First-principles data

| formula | system | method | remark | Fermi contact coupling A_iso of ¹⁷O [MHz] | principal ¹⁷O HFCC (smallest in magnitude) [MHz] | ¹⁷O hyperfine tensor eigenvalue of second-largest magnitude [MHz] | largest-magnitude principal value of the ¹⁷O hyperfine tensor [MHz] |
|---|---|---|---|---|---|---|---|
| amorphous form of InGaZnO₄ | O atom (neighbours Ga at 1.87 Å (which has 5 O), Zn at 2.03 Å (4 O), In at 2.13 Å (5 O); 3.3 Å from the defect) at an O vacancy (charge +1; the missing O was bonded to 3 In and 1 Zn; nearest metals In at 2.1 Å, In at 2.3 Å, In at 2.4 Å, Zn at 2.4 Å and Zn at 3.0 Å) | HSE06 on r²SCAN geometries | not checked against measurements; a learned potential made the glass; it may ionize in a larger cell; this form is never the stable one in HSE06 | -42.8 | -31.3 | -31.4 | -65.7 |